Simulation summary

Crystal, Space group, System, Functional, Remark, Result
the gas-phase dissociation SiClBr2I → SiClBrI + Br, -, -, ωB97M-V//ωB97X-D3(BJ), not checked against measurements, BDE(0 K) 3.74 eV
SiHCl3 on the bare (111) surface of bixbyite Y2O3, -, "coverage 0.52 per nm², reacted: split into SiHCl2 (on O) and Cl (on Y), 1 Si-Cl bond opened", HSE06-D3//r²SCAN+rVV10, not checked against measurements; other products may be lower, "energy of reactive adsorption from the gas phase, negative for exothermic adsorption -4.22 eV"
[OsO4(OH)]⁻ + H2O = [OsO4(OH)2]²⁻ + H⁺ (aqueous), -, -, ωB97M-V/SMD//B3LYP-D4 with 12 explicit outer waters, this method missed its lab check; the method's mean absolute error on like measurements is 1.6 log units, acid dissociation constant (pKa) at 25 °C 15.6; ΔG° of reaction at 25 °C 89.2 kJ/mol
sinoite (disilicon dinitride oxide), -, "oxygen divacancy, lowest-energy structure taken separately for each charge", HSE06, the supercell may bias an open shell's anisotropy; not checked against measurements, "formation energy change ΔE_form at the VBM for defect charge -1 and a -1.5% hydrostatic change in cell volume -185 meV; formation energy change ΔE_form at the VBM for defect charge -1 and a +1.5% hydrostatic change in cell volume 206 meV; strain-induced shift in formation energy under -2% in-plane biaxial strain on (001), q = -1, EF = E_VBM -733 meV; strain-induced shift in formation energy under +2% in-plane biaxial strain on (001), q = -1, EF = E_VBM 824 meV; change in defect formation energy at -1% strain under uniaxial stress along [100], charge state -1, Fermi level at the VBM -306 meV; change in defect formation energy at +1% strain under uniaxial stress along [100], charge state -1, Fermi level at the VBM 292 meV"
a shorted capacitor of polar (Pca21) ZrO2 (001) between Mo-ended MoN(0001) electrodes, -, "8 cation planes thick, NiAs-type MoN strained to fit the film, abrupt single-domain model, polarization counted from cubic fluorite", r²SCAN+rVV10, the same calculation in HSE06 missed its lab check; the electrode is strained by up to 7.6%, electron Schottky barrier height with polarization pointing away from the interface 1.20 eV; electron injection barrier at the electrode to which the polarization points 1.90 eV; hole barrier Φh at the interface with negative bound polarization charge 3.21 eV; hole barrier height for polarization directed toward the interface 2.51 eV
"monoclinic ZrO2 (P21/c) with 6.25% of its metal sites occupied by Sn and 3.12% of its O sites empty, the vacancies being uncompensated", -, "stress-free, Zr30Sn2O62 SQS supercell, one configuration", HSE06 on r²SCAN+rVV10 geometries, not checked against measurements, calculated electronic band gap (counting any defect levels) 3.45 eV
carbon at a Σ7 (321)[-111] symmetrical tilt grain boundary in face-centered cubic rhodium, -, "interstitial impurity, 3.7 impurity atoms per nm²", r2SCAN, -, d_min(C-Rh) 1.96 Å; Bader charge on the carbon solute -0.52 e; expansion normal to the boundary relative to the clean boundary 0.25 Å
amorphous InGaZnO4 of low density (4.75 g/cm³), -, "O atom (bonded to 2 In, 1 Ga and 1 Zn; 3.10 Å from the defect) at an O vacancy holding one H (charge +1; as H on metal; the missing O was bonded to 2 Ga and 1 Zn; nearest metals Zn at 2.0 Å, Ga at 2.5 Å, Ga at 3.3 Å, In at 3.6 Å and In at 3.7 Å)", HSE06 on r²SCAN geometries, "such values missed their lab check; a learned potential made the glass; includes a lasting rearrangement of the glass; the sign means little, as η is near 1", ¹⁷O quadrupole coupling constant (C_Q) 3.48 MHz
"Y- and Ta-codoped o-ZrO2 (Pca2₁), Y at 6.25% and Ta at 6.25% of the cation sublattice", -, "zero stress, single Zr28Y2Ta2O64 SQS, single domain, axis 1 ∥ long axis, axis 3 ∥ P (fluorite reference)", PBEsol, not checked against measurements, C11 355 GPa; C22 370 GPa; C33 357 GPa; C23 124 GPa; C13 110 GPa; C12 142 GPa
anatase-phase TiO2 with 1 Ti replaced by Ta and 1 O replaced by N in a cell of 16 formula units, -, "minimum-energy configuration among those sampled, fully optimized, Pm symmetry, axes as in undistorted anatase, ordered a ≤ b", PBEsol on r²SCAN+rVV10 geometries, not checked against measurements, ⟨Z*aa⟩ of Ti 6.49 e; site-averaged b-axis Born effective charge of titanium 6.53 e; mean Born effective charge Z*cc of Ti 5.72 e; ⟨Z*aa⟩ of Ta 7.06 e; site-averaged b-axis Born effective charge of tantalum 8.39 e; mean Born effective charge Z*cc of Ta 6.34 e
silicon (Si), -, "carbon in an interstitial position neighboring a substitutional aluminum impurity, charge 0, spin 1/2, about C2v symmetry, nucleus: C with 2 Si at 1.82 Å and 1 Al at 1.88 Å, part of the defect and with the most spin", r²SCAN on HSE06 geometries, in a test radical the isotropic part was over 25% off the all-electron value, A_iso(¹³C) 104 MHz; dipolar ¹³C hyperfine coupling constant T (A∥ = a_iso + 2T) 50.8 MHz
clean Co(0001), -, "ordered monolayer of the carboxylic acid C9H18O2 (R-COOH → RCOO* + ½ H2, R = octyl), packing density 4.76 molecules/nm², 1 per supercell", BEEF-vdW on rev-vdW-DF2 geometries, not checked against measurements, energy of reaction per attached molecule starting from the unfunctionalised substrate and the gas (negative if downhill) -1.23 eV; work function of the bare surface 5.14 eV
otherwise unpassivated GaN(11-20) surface, -, "reaction C2H5* + H* → C2H6(g) (recombinative desorption) at two bonded surface atoms (Ga-C2H5 and N-H), 1.14 nm² surface cell", ωB97M-V//r²SCAN+rVV10, r2SCAN+rVV10 missed its lab check on barriers, "forward activation energy 2.27 eV; Eb,rev referenced to the adsorbed products 1.67 eV"
gaseous C6H7 (SMILES [CH2]C1=CC=CC1), -, -, ωB97M-V//ωB97X-D3(BJ), not checked against measurements, AIE 6.90 eV
gaseous GeCl2(OtBu), -, name: (tert-butoxo)dichlorogermanium, binary-encounter-Bethe (BEB) theory on Hartree-Fock orbitals with an ωB97M-V threshold, not checked against measurements, σ_max (total electron-impact ionization) 20.2 Å²; E(σ_max) for electron-impact ionization 76 eV
alpha-Al2O3, R-3c, "Os on Al's site, net spin 3 μB at charge +2 and 2 μB at charge +1", r2SCAN, such values missed their lab check, "PL FWHM (0 K, electron capture, initial charge +2) 0.70 eV"
free pair of neutral silicon and rhenium atoms, -, "lowest state found, classical two-body scattering using the repulsive portion of V(R), COM collision energy", scalar-relativistic ωB97M-V, not checked against measurements, transport cross-section σtr at E = 100 eV 3.93 Å²; transport cross-section σtr at E = 300 eV 2.42 Å²; transport cross-section σtr at E = 1000 eV 1.26 Å²; transport cross-section σtr at E = 3000 eV 0.643 Å²
gas-phase dissociative electron attachment e⁻ + RuCp(SiH3)(CO) → Ru(SiH3)(CO)⁻ + Cp, -, -, ωB97M-V//ωB97X-D3(BJ), not checked against measurements; a ground state's spin is unsure, thermochemical reaction threshold ΔE(0 K) 3.11 eV
a-InGaZnO (In:Ga:Zn = 1:3:6), -, "Ga atom (bonded to 4 O; 2.86 Å from the defect) at an O vacancy (charge +2; the missing O was bonded to 1 In, 2 Ga and 1 Zn; nearest metals Zn at 2.3 Å, In at 2.6 Å, Ga at 2.8 Å, Ga at 2.9 Å and Ga at 3.1 Å)", r2SCAN, such values missed their lab check; a learned potential made the glass, ⁷¹Ga quadrupolar coupling constant C_Q -20.0 MHz; EFG asymmetry parameter η 0.52
RuOF adsorbed on Ru(0001) precovered with 5.9 I per nm², -, 1.02 nm² cell, rev-vdW-DF2, this method missed its lab check on clean surfaces, energy of adsorption (negative = exothermic) -4.02 eV; adsorption energy difference from the bare surface (positive if weaker) 0.95 eV
reaction H2* + Br* → HBr* + H* on Si-terminated hexagonal MoSi2(10-11), -, -, harmonic transition-state theory on r²SCAN+rVV10//rev-vdW-DF2, the same calculation in rev-vdW-DF2 missed its lab check on barriers; DFT didn't follow the whole path, "log10 of the reverse rate constant in s⁻¹ at 300 °C, per site at unit coverages 8.5"
gaseous Mo(acac)3, -, acac: acetylacetonato, PBE0-D3(BJ), -, quartet-to-broken-symmetry-doublet energy difference 57.9 kJ/mol
C on O's site with added F near the interface of amorphous SiO2 on amorphous InGaZnO4 (model 2), -, 6.6 Å into the a-InGaZnO4 from interface 1, HSE06, one site in one model; includes a wider rearrangement of the stack; an unsure charge correction; not checked against measurements, "passivation reaction energy referenced to F2 molecules, with the Fermi level at mid-gap of amorphous InGaZnO4 (negative = exothermic) -2.05 eV; energy change on passivation from HF, evolving 1/2 H2, with the Fermi level at midgap of amorphous InGaZnO4 (exothermic < 0) 0.85 eV"
"H-containing amorphous SiOCN (11 at.% H, simulated as Si40O40N18C10H14)", -, "reaction Si-N + H2 → Si-H + H-N of one molecule with one Si-N bond, minimum over the sampled bonds of this type", r²SCAN+rVV10, "barely checked against measurements; the glass is a bond-switching model; probably about 0.2 eV too low, to judge by coupled cluster on molecules", ΔE‡ (relative to the separated gas molecule and glass) 1.77 eV
the gas-phase dissociative ionization e⁻ + Ge(O)Me → GeMe + O⁺ + 2 e⁻, -, -, B2GP-PLYP-D3(BJ)//ωB97X-D3(BJ), not checked against measurements, thermochemical reaction threshold ΔE(0 K) 18.28 eV
clean Si(001)-2×1 whose outermost atomic layer is As, -, "reaction Al (adatom) + As (top layer) → Al (top layer) + As (adatom) (an adatom's exchange into the top layer), 2.36 nm² surface cell", rev-vdW-DF2//r²SCAN+rVV10, not checked against measurements, ΔE_rxn 0.46 eV
an intermediate of the gas-phase addition WO2Cl2 + NH3 → W(NH2O)(OH)Cl2, -, "singlet, whose only reacting bonds are the old H-N and the new N-O", r²SCAN-D4//ωB97X-D3(BJ), not checked against measurements; strong spin-orbit coupling is left out, ΔH(298 K) relative to separated reactants 401.3 kJ/mol
hydroxyl-covered monoclinic HfO2(-111) with OH densities of 2.3 nm⁻² (terminal) and 2.3 nm⁻² (bridging), -, "Al atom (bonded to 2 C and Cl, and to O of the surface) of intact adsorbed AlMe2Cl, coverage 0.76 × 10¹⁴ cm⁻²", r²SCAN on r²SCAN+rVV10 geometries, -, atoms-in-molecules (AIM) charge on Al in the ground state 2.35 e; q_Bader(Al) with the core hole (hole charge included) 2.50 e; extra electrons in the adsorbate's Bader volumes with the core hole relative to the ground state (overestimate of charge transfer) 0.21
β-silicon nitride, -, "oxygen atom occupying a nitrogen lattice site neighboring a boron atom occupying a silicon lattice site, charge -1, spin 1/2, on the N site with 3 Si at a mean 1.74 Å, about C1 symmetry, nucleus: Si with 4 N at 1.71 to 1.74 Å, 4.56 Å from the atom with the most spin", DD-PBE0 on HSE06 geometries, this charge is never the stable one, N↑ − N↓ in the atom's Voronoi cell 0.013 electrons
Al2O3/SiO2 on a (001)-oriented silicon substrate, -, O atom (bonded to 2 Si at 1.62 to 1.63 Å with an angle of 114°; 1.9 Å into the amorphous SiO2 from the SiO2/Al2O3 interface nearest the channel's upper face) in a stack, r²SCAN ΔSCF on HSE06 geometries, atoms' shifts narrowly missed their lab check; one small model of the interface, O 1s binding energy shift with respect to the average peak position within the amorphous SiO2 on the upper surface of the channel 0.25 eV
gaseous Lu(OMe)3, -, -, PBE0-D3(BJ), -, r(Lu-O) between the central atom and the ligand 1.989 Å; IAO charge on the central Lu 1.39 e; Bader partial charge on the Lu centre 2.22 e
"bare NiSi(010), in the setting Pnma, whose b is the shortest axis", -, "C atom (in C2H5Zn; bonded to 2 H, C and Zn, and to Ni of the surface) of reacted ZnEt2 (split into C2H5Zn (on Ni and Si) and C2H5 (on Si)), coverage 0.44 per nm²", r²SCAN ΔSCF on r²SCAN+rVV10 geometries, "not checked against measurements; the thin slab distorts; the surface is metastable, as it has a lower form; other products may be lower", "core-level C 1s binding-energy shift (relative to C bonded to 2 H, C and Zn in gaseous ZnEt2, after adding the adsorbate-free surface's work function) -1.36 eV; initial-state part of the C 1s shift (relative to C bonded to 2 H, C and Zn in gaseous ZnEt2, after adding the adsorbate-free surface's work function) 1.39 eV; final-state (screening) part of the C 1s shift (relative to C bonded to 2 H, C and Zn in gaseous ZnEt2, after adding the adsorbate-free surface's work function) -2.75 eV"